Task: estimate the r²SCAN result for the Pr-Pd-Zn compound Pr6Pd13Zn4 [Im-3m] (remark: 4f levels left out).
Answer: computed energy gap 0.00 eV

Task: estimate the r²SCAN result for TbFe2Si2 [I4/mmm] (no spin).
Answer: cell volume per atom 14.8 Å³/atom

Q: What does GGA-PBEsol give for a 21-micron film of diamond-structure carbon containing 2 × 10¹⁵ dopants per cm³?
A: The ΔE vs. binaries is 0.0 meV per atom.

Q: What does DD-r2SCANH with spin-orbit coupling give for lead titanium fluoride (PbTiF6) [R-3m]?
A: The computed energy gap is 7.57 eV.

Task: estimate the r²SCAN result for nickel telluride (Ni3Te2) [P21/m].
Answer: net spin moment 0.00 μ_B/atom

Task: estimate the r²SCAN result for lanthanum zirconium platinum hydride (LaZrPtH) [P4/nmm].
Answer: net spin moment 0.00 μ_B/atom

Task: estimate the VASP (PBEsol) result for GaP, doped with 10^15.3 cm⁻³ Be, grown at 1000 °C with anion share 0.57 and 10^−1 bar of hydrogen, annealed at 550 °C.
Answer: log10 of the hole concentration in cm⁻³ 15.28, compensating charge density (log10 of the value in cm⁻³) 13.93 and supersaturation of the dopant -1.75 eV

Q: What does r²SCAN give for ordered Ga0.4Al0.6 [P-3m1]?
A: The formation enthalpy is 0.07 eV per atom.

Task: estimate the DFT code (r2SCAN) result for zinc on the phosphorus-terminated, 2-atomic-plane-thick ZnS film on (110)-oriented GaP.
Answer: ΦBn 1.71 eV

Task: estimate the DFT code (LDA) result for OH-grafted germanium (111) with an applied strain of +1%.
Answer: E_graft -0.0279 eV per site, ionization energy I 5.82 eV and electron affinity energy 5.82 eV

Task: estimate the VASP (PBEsol) result for ZnTe containing 10^17.9 P atoms/cm³, grown at 1000 °C and anion richness 0.1 (0 = anion-poor, 1 = anion-rich).
Answer: log10 of the hole concentration in cm⁻³ 18.36, compensating charge density (log10 of the value in cm⁻³) 14.73, base-10 logarithm of the equilibrium solubility in cm⁻³ 20.41 and supersaturation of the dopant -1.13 eV

Q: What does r²SCAN give for Co15Ni8B6 [Fm-3m]?
A: The cell volume per atom is 9.6 Å³/atom.